Calculated properties

When Ba<sub>6</sub>P<sub>3</sub>O [Cmc2<sub>1</sub>] is calculated with r2SCAN+rVV10, with independent particles, the extinction coefficient κ of the film at a wavelength of 248 nm is 1.40 and the n<sub>film</sub>(248 nm) is 1.95.
We ran r2SCAN, with independent particles on Zn<sub>3</sub>Ni<sub>2</sub>Si [Fd-3m] and found that its extinction coefficient κ of the film at a wavelength of 248 nm is 2.61 and its n<sub>film</sub>(248 nm) is 1.73.
When Ti<sub>5</sub>Fe<sub>7</sub>O<sub>18</sub> [P1] is calculated with r2SCAN+U with the gap of HSE06, with independent particles, the extinction coefficient κ of the film at a wavelength of 248 nm is 0.87 and the n<sub>film</sub>(248 nm) is 2.46.
We ran r2SCAN+U with the gap of HSE06, with independent particles on NiBi<sub>2</sub>O<sub>6</sub> [P4<sub>2</sub>/mnm] and found that its extinction coefficient κ of the film at a wavelength of 248 nm is 1.05 and its n<sub>film</sub>(248 nm) is 2.08.
We ran r2SCAN with the gap of HSE06, with independent particles on Sc3CrO6 [R-3] and found that its extinction coefficient κ of the film at a wavelength of 248 nm is 0.01 and its n<sub>film</sub>(248 nm) is 2.26.
When Zr<sub>4</sub>Sc<sub>5</sub>N<sub>10</sub> [C2/m] is calculated with r2SCAN, with independent particles, the extinction coefficient κ of the film at a wavelength of 248 nm is 1.20 and the n<sub>film</sub>(248 nm) is 2.59.
When TbFeO3 [Pnma] is calculated with r2SCAN+U with the gap of HSE06, with independent particles, the extinction coefficient κ of the film at a wavelength of 248 nm is 0.94 and the n<sub>film</sub>(248 nm) is 2.96.
We ran r2SCAN with the gap of HSE06, with independent particles on Mn<sub>3</sub>K<sub>2</sub>S<sub>4</sub> [P2/c] and found that its extinction coefficient κ of the film at a wavelength of 248 nm is 0.83 and its n<sub>film</sub>(248 nm) is 2.45.